DFT results

HISS gives the N_{O} defect in rhombohedral lanthanum aluminate (total spin moment of 1 μB in the +4 charge state and 0 μB in the +3 charge state) (remark: it has rearranged away from the named sites; such barriers missed their lab check, and real ones can be far lower) a classical electron trapping barrier from configuration-coordinate potential energy curves, defect charge +4 before capture of 2.27 eV, a non-radiative electron-capture barrier by Marcus theory, starting from charge state +4 of 1.87 eV, a classical activation energy for hole capture at charge +3, from the CC diagram of 0.06 eV and a Marcus barrier for hole capture in charge state +3 of 0.07 eV.
r²SCAN gives the Mn_{Zr} defect in baddeleyite (zirconia) (total spin moment of 3 μB in the 0 charge state and 4 μB in the -1 charge state) (remark: from an extrapolated curve; such barriers missed their lab check, and real ones can be far lower) a classical electron trapping barrier from configuration-coordinate potential energy curves, defect charge 0 before capture of 0.34 eV.
HISS predicts that the F_{C}–V_{C} pair in 4H-silicon carbide (C_k–C_k site pair, M(q = +2) = 1 μ_B, M(q = +1) = 0 μ_B, with the q = +1 state metastable) (remark: from an extrapolated curve; such barriers missed their lab check, and real ones can be far lower) has a classical electron trapping barrier from configuration-coordinate potential energy curves, defect charge +2 before capture of 0.95 eV.
r²SCAN gives the P_{Si}–P_{Si} pair in beta-silicon nitride (total spin moment of 0 μB in the +2 charge state and 1 μB in the +1 charge state) (remark: one charge is never the lowest (negative U); the pair isn't bound at some charges; such barriers missed their lab check, and real ones can be far lower) a classical activation energy for hole capture at charge +1, from the CC diagram of 0.11 eV and a Marcus barrier for hole capture in charge state +1 of 0.27 eV.
r²SCAN gives the Re_{Ti} defect in antiferrodistortive strontium titanate (total spin moment of 2 μB in the +1 charge state and 3 μB in the 0 charge state) (remark: the carrier changes its orbital on the way; depends on the cell's size; may include a distortion of the host itself; from an extrapolated curve; such barriers missed their lab check, and real ones can be far lower) a classical activation energy for hole capture at charge 0, from the CC diagram of 0.47 eV.
HSE predicts that the C_{O}–V_{O} pair in beta-gallium oxide (on O bonded to 3 Ga at 1.91 Å on average and O bonded to 4 Ga at 2.01 Å on average, magnetization 0 μB per cell at charge 0 and 1 μB per cell at charge -1) (remark: one charge is never the lowest (negative U); one vibration describes it poorly; the host also self-traps holes; such barriers missed their lab check, and real ones can be far lower) has a classical activation energy for hole capture at charge -1, from the CC diagram of 2.15 eV.
DD-r2SCAN predicts that the V_{Ti} defect in anatase (titanium dioxide) (N↑ − N↓ equivalent to 0 μB at q = -2 and 1 μB at q = -3, higher-lying local minimum at q = -2) (remark: one charge is never the lowest (negative U); a lower electronic state was found; one vibration describes it poorly; the host also self-traps holes; such barriers missed their lab check, and real ones can be far lower) has a classical activation energy for hole capture at charge -3, from the CC diagram of 0.59 eV.
r²SCAN gives N on O's site in ZrSiO4 (I41/amd) (net spin 0 μB at charge +1 and 1 μB at charge 0) (remark: one charge is never the lowest (negative U); the same atoms are lower as another defect; the spin is unsure; a lower electronic state was found; the carrier changes its orbital on the way; one vibration describes it poorly; such barriers missed their lab check, and real ones can be far lower) a classical activation energy for hole capture at charge 0, from the CC diagram of 0.58 eV.